DFT results

When C$_{30}$H$_{20}$ (P$\bar{1}$, triclinic) (at 1 GPa) is calculated with r2SCAN+D3(BJ) (remark: doubtful), the hole conductivity effective mass (directional harmonic mean) is 6.116 mₑ. When TaK$_3$SeTe$_3$ (Cm, monoclinic) (Cm order with 44% unlike pairs) is calculated with r²SCAN, the hole conductivity effective mass (directional harmonic mean) is 0.784 mₑ and the energy relative to the R3m ordering is 5.380 meV atom⁻¹. When C$_{14}$H$_8$N$_2$ (P2$_1$, monoclinic) (at 1.5 GPa) is calculated with r2SCAN+rVV10 (remark: doubtful: this method may have relaxed the cell to another structure than the given one), the hole conductivity effective mass (directional harmonic mean) is 2.134 mₑ. We ran r2SCAN+D3(BJ) on carbon dioxide (CO$_2$) (Pnma, orthorhombic) and found that its hole conductivity effective mass (directional harmonic mean) is 3.574 mₑ. When C$_4$H$_{10}$ (P2$_1$/c, monoclinic) (-3.6% biaxial strain in the (001) plane) is calculated with rVV10 (remark: doubtful), the hole conductivity effective mass (directional harmonic mean) is 2.844 mₑ. When mercury tungstate (HgWO$_4$) (I4$_1$/a, tetragonal) is calculated with WC, the hole conductivity effective mass (directional harmonic mean) is 2.311 mₑ. We ran r²SCAN on C$_{14}$H$_{18}$Br$_2$At$_2$N$_2$ (P$\bar{1}$, triclinic) (-1.5% uniaxial strain along [100]) and found that its hole conductivity effective mass (directional harmonic mean) is 4.435 mₑ. We ran HLE17 on MgGa2GeO6 (R3) (on the lattice of MgGa2SnO6) and found that its hole conductivity effective mass (directional harmonic mean) is 2.374 mₑ. When ZrLi$_2$Cs$_2$Se$_4$ (C222, orthorhombic) is calculated with GAM, the hole conductivity effective mass (directional harmonic mean) is 1.233 mₑ. When Si$_2$CN$_4$ (Aea2, orthorhombic) (-1.5% biaxial strain in the (010) plane) is calculated with WC, the hole conductivity effective mass (directional harmonic mean) is 2.101 mₑ. We ran GFN1-xTB (tight binding) on h-boron nitride (P6$_3$/mmc, hexagonal) (-1.5% biaxial strain in the (0001) plane) (remark: doubtful) and found that its hole conductivity effective mass (directional harmonic mean) is 1.215 mₑ. We ran r²SCAN on alpha-boron (-1.6% uniaxial strain along [11-20]) and found that its hole conductivity effective mass (directional harmonic mean) is 0.268 mₑ, its E$_{strain}$ is 2.733 meV atom⁻¹ and its σ$_{uniaxial}$ (tensile > 0) is -7.594 GPa. Measurements on unstrained B (β-rhombohedral, R-3m) find a hole mass of 1.8 m_e. When CdZn$_2$Be$_3$Se$_3$Te$_3$ (Cm, monoclinic) is calculated with r²SCAN, the hole conductivity effective mass (directional harmonic mean) is 0.290 mₑ. When HfZr2SiO8 (Immm) is calculated with r²SCAN, the hole conductivity effective mass (directional harmonic mean) is 1.725 mₑ. We ran TASK on Bi$_4$Au$_3$AgO$_8$ (R$\bar{3}$m, rhombohedral) and found that its hole conductivity effective mass (directional harmonic mean) is 1.041 mₑ. We ran LDA on PZT 50/50 (Pb$_2$ZrTiO$_6$) (Pmm2, orthorhombic) (-0.75% biaxial strain in the (001) plane) (remark: doubtful) and found that its hole conductivity effective mass (directional harmonic mean) is 0.484 mₑ. When aluminum phosphate (AlPO$_4$) (P6$_4$22, hexagonal) (-2% biaxial strain in the (0001) plane) is calculated with r²SCAN (remark: doubtful), the hole conductivity effective mass (directional harmonic mean) is 2.516 mₑ. When Zr$_2$N$_2$O (I4/mmm, tetragonal) is calculated with PBEsol+U (remark: doubtful), the hole conductivity effective mass (directional harmonic mean) is 0.650 mₑ. When RhLiSe$_2$ (P$\bar{3}$m1, trigonal) is calculated with PBEsol, the hole conductivity effective mass (directional harmonic mean) is 0.568 mₑ, the Voigt–Reuss–Hill shear modulus is 35.98 GPa, the isotropic Young's modulus in the Voigt–Reuss–Hill (VRH) scheme is 90.72 GPa, the elastic modulus C$_{11}$ is 148.7 GPa and the elastic modulus C$_{12}$ is 54.13 GPa. We ran AK13 on zirconium molybdate (ZrMo$_2$O$_8$) (P$\bar{3}$m1, trigonal) (+2% uniaxial strain along [1-100], other dimensions held) (remark: doubtful) and found that its hole conductivity effective mass (directional harmonic mean) is 5.458 mₑ. When SnAl$_4$SiSe$_2$ (I$\bar{4}$, tetragonal) is calculated with r²SCAN, the hole conductivity effective mass (directional harmonic mean) is 0.491 mₑ. We ran r2SCAN+D4 on C6H8S4 (P1) (at 4 GPa) and found that its hole conductivity effective mass (directional harmonic mean) is 2.350 mₑ. We ran LDA on arsenic triselenide (As$_2$Se$_3$) (C2/m, monoclinic) (remark: doubtful) and found that its hole conductivity effective mass (directional harmonic mean) is 0.521 mₑ. When PbHgSSe (P3m1) is calculated with GLLB-SC, the hole conductivity effective mass (directional harmonic mean) is 0.587 mₑ. We ran PBEsol on zinc-blende cadmium sulfide (F$\bar{4}$3m, cubic) and found that its hole conductivity effective mass (directional harmonic mean) is 0.270 mₑ, its Voigt–Reuss–Hill shear modulus is 17.66 GPa, its isotropic Young's modulus in the Voigt–Reuss–Hill (VRH) scheme is 48.37 GPa, its elastic modulus C$_{11}$ is 74.67 GPa and its elastic modulus C$_{12}$ is 55.47 GPa. When CdS (hexagonal, P63mc) is measured, the shear modulus is 15 GPa (293 K, polycrystal average from single-crystal data) and the Young's modulus is 42 GPa (293 K, polycrystal average from single-crystal data). When CdS (wurtzite, zincblende) is measured, the hole mass is 0.8 m_e (300 K). We ran TPSS on Rh2O3(II)-type indium oxide (+2.4% shear strain between [001] and [010]) (remark: doubtful) and found that its hole conductivity effective mass (directional harmonic mean) is 2.348 mₑ. We ran HSE06 on Sr2ZrTiO6 (C2/m) (remark: doubtful) and found that its hole conductivity effective mass (directional harmonic mean) is 1.801 mₑ. We ran PBEsol on CdZnSe$_4$ (P2$_1$/c, monoclinic) (+6.75% shear strain between [001] and [010]) and found that its hole conductivity effective mass (directional harmonic mean) is 0.360 mₑ, its E$_{strain}$ is 8.815 meV atom⁻¹ and its σ$_{shear}$ is 1.891 GPa. When AlTlAgCuS$_4$ (I$\bar{4}$, tetragonal) is calculated with WC, the hole conductivity effective mass (directional harmonic mean) is 0.298 mₑ. When sodium diselenide (NaSe) (Cmce, orthorhombic) is calculated with PBEsol, the hole conductivity effective mass (directional harmonic mean) is 0.910 mₑ, the Voigt–Reuss–Hill shear modulus is 9.77 GPa, the isotropic Young's modulus in the Voigt–Reuss–Hill (VRH) scheme is 25.50 GPa, the ν (Hill average) is 0.304 and the polycrystalline longitudinal sound velocity is 3.098 km/s. We ran mBEEF on Rb$_2$CsI$_3$Br$_6$ (C2/m, monoclinic) (remark: doubtful) and found that its hole conductivity effective mass (directional harmonic mean) is 1.711 mₑ. We ran LDA on SnClI (Pnma, orthorhombic) (remark: doubtful) and found that its hole conductivity effective mass (directional harmonic mean) is 0.618 mₑ.